r2SCAN run on Zn substituting for Al at the Σ5 (310)[001] symmetric tilt grain boundary in θ-CuAl2, 1.1 solute atoms per nm² (remark: may include another fault beside the boundary) finished: shortest Zn-Cu contact = 2.37 Å, shortest Zn-Al contact = 2.63 Å, Bader charge on the zinc solute = -0.31 e, additional expansion perpendicular to the boundary plane vs. the clean boundary = 0.00 Å